Compound  Space group  Method  Remark  Energy relative to the composition-weighted average of P2Se3 and As2Se3 in their C2/m forms [meV per atom]
AsPSe3  C2/m  r2SCAN+D3(BJ)  doubtful: the cell and its end members may not have kept one structure  7.980